Calculated properties

amorphous InGaZnO4 quenched at 3 K/ps, O atom (bonded to 1 In, 1 Ga and 1 Zn at 1.83 to 2.14 Å), quenched structure 1, no defects | r2SCAN (remark: such values missed their lab check; a learned potential made the glass) | quadrupole coupling C_Q of ¹⁷O 5.55 MHz | field-gradient asymmetry η 0.46